Calculated properties

compound; space group; case; theory; result
RbLiWO4; P63; on the lattice of RbLiCrO4; DFT (r2SCAN); "elastic constant C33 86.68 GPa; elastic constant C44 25.34 GPa; Poisson's ratio (Hill average) 0.400; longitudinal speed of sound in a polycrystal 3.558 km/s; transverse speed of sound in a polycrystal 1.451 km/s; elastic Debye temperature 192.6 K"
Fe2P-type Pt₂Ge; -; -; hybrid DFT (HSE06); "elastic constant C33 230.7 GPa; elastic constant C44 86.43 GPa; Poisson's ratio (Hill average) 0.400; longitudinal speed of sound in a polycrystal 4.012 km/s; transverse speed of sound in a polycrystal 1.641 km/s; elastic Debye temperature 222.9 K"
Al1 Ta1 Zr1; No. 194; -; DFT (r2SCAN); "elastic constant C33 325.2 GPa; elastic constant C44 63.50 GPa; Poisson's ratio (Hill average) 0.274; longitudinal speed of sound in a polycrystal 5.254 km/s; transverse speed of sound in a polycrystal 2.930 km/s; elastic Debye temperature 366.5 K"
Au1 Y4 Zn1; No. 123; -; DFT (PBEsol); "elastic constant C33 73.07 GPa; elastic constant C44 35.63 GPa; Poisson's ratio (Hill average) 0.292; longitudinal speed of sound in a polycrystal 3.689 km/s; transverse speed of sound in a polycrystal 1.999 km/s; elastic Debye temperature 225.9 K"
C1 Ga1 Sc2 Y1; No. 123; fixed YSc₂AlC cell; hybrid DFT (HSE06); "elastic constant C33 217.4 GPa; elastic constant C44 72.97 GPa; Poisson's ratio (Hill average) 0.154; longitudinal speed of sound in a polycrystal 6.830 km/s; transverse speed of sound in a polycrystal 4.368 km/s; elastic Debye temperature 527.5 K"
ordered WS₀.₅Se₁.₅; No. 156; -; r2SCAN+D3(BJ); "elastic constant C33 54.72 GPa; elastic constant C44 17.58 GPa; Poisson's ratio (Hill average) 0.207"
Gd1 Rb1 Te2; No. 166; -; DFT (r2SCAN); "elastic constant C33 48.45 GPa; elastic constant C44 19.70 GPa; largest spin moment on one atom 6.784 μB; Poisson's ratio (Hill average) 0.247; longitudinal speed of sound in a polycrystal 3.128 km/s; transverse speed of sound in a polycrystal 1.813 km/s"
I2 K1 Tl1; No. 166; -; hybrid DFT (HSE06); "elastic constant C33 17.37 GPa; elastic constant C44 9.51 GPa; Poisson's ratio (Hill average) 0.296; longitudinal speed of sound in a polycrystal 2.117 km/s; transverse speed of sound in a polycrystal 1.139 km/s; elastic Debye temperature 106.1 K"
MgAl2GeN4; I-42m; -; DFT (r2SCAN); "elastic constant C33 255.5 GPa; elastic constant C44 169.3 GPa; Poisson's ratio (Hill average) 0.258; longitudinal speed of sound in a polycrystal 9.297 km/s; transverse speed of sound in a polycrystal 5.312 km/s; elastic Debye temperature 789.5 K"
TiZnPb2; P4/mmm; -; hybrid DFT (HSE06); "elastic constant C33 125.2 GPa; elastic constant C44 14.51 GPa; Poisson's ratio (Hill average) 0.372; longitudinal speed of sound in a polycrystal 3.097 km/s; transverse speed of sound in a polycrystal 1.396 km/s; elastic Debye temperature 167.4 K"
Ca1 Ge2 Mg2; No. 139; -; DFT (PBEsol); "elastic constant C33 105.2 GPa; elastic constant C44 11.46 GPa; Poisson's ratio (Hill average) 0.326; longitudinal speed of sound in a polycrystal 4.731 km/s; transverse speed of sound in a polycrystal 2.406 km/s; elastic Debye temperature 286.6 K"
K3ClBr2; P-3m1; -; DFT (PBEsol); "elastic constant C33 23.64 GPa; elastic constant C44 12.95 GPa; Poisson's ratio (Hill average) 0.274; longitudinal speed of sound in a polycrystal 3.288 km/s; transverse speed of sound in a polycrystal 1.836 km/s; elastic Debye temperature 188.8 K"
Cr4 Sn1; No. 87; -; hybrid DFT (HSE06); "elastic constant C33 426.2 GPa; elastic constant C44 140.2 GPa; Poisson's ratio (Hill average) 0.260; longitudinal speed of sound in a polycrystal 6.910 km/s; transverse speed of sound in a polycrystal 3.934 km/s; elastic Debye temperature 556.8 K"
RbLiGeF6; P312; -; DFT (PBEsol); "elastic constant C33 47.64 GPa; elastic constant C44 15.20 GPa; median energy of the optical transitions 15.26 eV; Poisson's ratio (Hill average) 0.296; longitudinal speed of sound in a polycrystal 3.816 km/s; transverse speed of sound in a polycrystal 2.055 km/s"
Ta4Mn; I4/m; -; DFT (r2SCAN); "elastic constant C33 326.5 GPa; elastic constant C44 69.99 GPa; Poisson's ratio (Hill average) 0.356; longitudinal speed of sound in a polycrystal 4.447 km/s; transverse speed of sound in a polycrystal 2.102 km/s; elastic Debye temperature 276.2 K"
Na2 Nb2 O1 Se3; No. 156; -; DFT (PBEsol); "elastic constant C33 143.2 GPa; elastic constant C44 5.35 GPa; Poisson's ratio (Hill average) 0.351"
Ba2 Cd1 N1 Ru1; No. 123; -; GAM; "elastic constant C33 192.7 GPa; elastic constant C44 24.16 GPa; Poisson's ratio (Hill average) 0.273; longitudinal speed of sound in a polycrystal 3.602 km/s; transverse speed of sound in a polycrystal 2.013 km/s; elastic Debye temperature 219.8 K"
Ca1 Fr4 P2; No. 166; -; DFT (PBEsol); "elastic constant C33 27.37 GPa; elastic constant C44 3.27 GPa; Poisson's ratio (Hill average) 0.348; longitudinal speed of sound in a polycrystal 1.881 km/s; transverse speed of sound in a polycrystal 0.908 km/s; elastic Debye temperature 82.53 K"
Al2 Ba1 O7 Sc2; No. 176; pressurized to 4.5 GPa; DFT (PBEsol); "elastic constant C33 284.5 GPa; elastic constant C44 63.72 GPa; Poisson's ratio (Hill average) 0.311; longitudinal speed of sound in a polycrystal 7.660 km/s; transverse speed of sound in a polycrystal 4.013 km/s; elastic Debye temperature 569.5 K"
B2 Mg1 Ni2; No. 139; -; hybrid DFT (HSE06); "elastic constant C33 304.3 GPa; elastic constant C44 93.65 GPa; Poisson's ratio (Hill average) 0.315; longitudinal speed of sound in a polycrystal 7.368 km/s; transverse speed of sound in a polycrystal 3.829 km/s; elastic Debye temperature 597.1 K"
ordered TaSnS₃.₅Se₀.₅; No. 156; -; r2SCAN+rVV10; "elastic constant C33 36.00 GPa; elastic constant C44 11.23 GPa; Poisson's ratio (Hill average) 0.235"
Be1 Cd1 Hg1 Se3; No. 156; -; DFT (PBEsol); "elastic constant C33 114.0 GPa; elastic constant C44 17.43 GPa; Poisson's ratio (Hill average) 0.354; longitudinal speed of sound in a polycrystal 3.556 km/s; transverse speed of sound in a polycrystal 1.688 km/s; elastic Debye temperature 194.6 K"
Co1 Ga4 La2 Ru3; No. 115; -; DFT (r2SCAN); "elastic constant C33 142.9 GPa; elastic constant C44 16.39 GPa; Poisson's ratio (Hill average) 0.377; longitudinal speed of sound in a polycrystal 4.255 km/s; transverse speed of sound in a polycrystal 1.890 km/s; elastic Debye temperature 240.4 K"
ordered Si₀.₅Sn₀.₅; No. 115; -; DFT (r2SCAN); "elastic constant C33 105.7 GPa; elastic constant C44 47.50 GPa; Poisson's ratio (Hill average) 0.240; Vickers hardness (empirical estimate) 5.976 GPa; longitudinal speed of sound in a polycrystal 5.064 km/s; transverse speed of sound in a polycrystal 2.960 km/s"
Ca2LiGa3Al4; P-4m2; -; DFT (PBEsol); "elastic constant C33 126.5 GPa; elastic constant C44 43.17 GPa; Poisson's ratio (Hill average) 0.217; longitudinal speed of sound in a polycrystal 5.668 km/s; transverse speed of sound in a polycrystal 3.409 km/s; elastic Debye temperature 416.5 K"
Ni2PdIn2; P3m1; on the lattice of Ni2CuIn2; DFT (PBEsol); "elastic constant C33 318.1 GPa; elastic constant C44 37.37 GPa; Poisson's ratio (Hill average) 0.365; longitudinal speed of sound in a polycrystal 4.707 km/s; transverse speed of sound in a polycrystal 2.170 km/s; elastic Debye temperature 291.3 K"
SrCoSn2Ge; I4mm; -; DFT (r2SCAN); "elastic constant C33 120.2 GPa; elastic constant C44 28.21 GPa; Poisson's ratio (Hill average) 0.302; longitudinal speed of sound in a polycrystal 4.103 km/s; transverse speed of sound in a polycrystal 2.185 km/s; elastic Debye temperature 257.9 K"
Ir4 Mg3 Si1; No. 139; fixed Ir₄Zn₃Si cell; hybrid DFT (HSE06); "elastic constant C33 375.8 GPa; elastic constant C44 133.9 GPa; Poisson's ratio (Hill average) 0.268; longitudinal speed of sound in a polycrystal 5.525 km/s; transverse speed of sound in a polycrystal 3.109 km/s; elastic Debye temperature 435.0 K"
Cu1 Ni1 P2 Sr2; No. 187; -; HISS; "elastic constant C33 126.9 GPa; elastic constant C44 43.28 GPa; Poisson's ratio (Hill average) 0.266; longitudinal speed of sound in a polycrystal 5.259 km/s; transverse speed of sound in a polycrystal 2.971 km/s; elastic Debye temperature 361.4 K"
Zr8Cr; I4/mmm; -; DFT (PBEsol); "elastic constant C33 143.6 GPa; elastic constant C44 30.25 GPa; Poisson's ratio (Hill average) 0.372; longitudinal speed of sound in a polycrystal 4.347 km/s; transverse speed of sound in a polycrystal 1.960 km/s; elastic Debye temperature 239.4 K"
K1 Na1 Se1; No. 129; -; DFT (PBEsol); "elastic constant C33 37.43 GPa; elastic constant C44 11.69 GPa; Poisson's ratio (Hill average) 0.265; longitudinal speed of sound in a polycrystal 3.740 km/s; transverse speed of sound in a polycrystal 2.114 km/s; elastic Debye temperature 229.6 K"
As2 Ga2 Nb1 Ti1; No. 99; fixed TiNbSi₂As₂ cell; hybrid DFT (HSE06); "elastic constant C33 275.0 GPa; elastic constant C44 58.87 GPa; Poisson's ratio (Hill average) 0.297; longitudinal speed of sound in a polycrystal 6.075 km/s; transverse speed of sound in a polycrystal 3.265 km/s; elastic Debye temperature 433.8 K"